r²SCAN run on Sc5Sb2P (space group Pnma) finished: plasma energy ħω_p = 1.23 eV, vF,rms = 1.38 ×10⁵ m/s, ρλ = 48.1 ×10⁻¹⁶ Ω m², lowest free-carrier plasma energy = 1.15 eV, maximum plasma frequency = 1.29 eV, figure of merit ρλ along the optimal transport axis = 42.7 ×10⁻¹⁶ Ω m²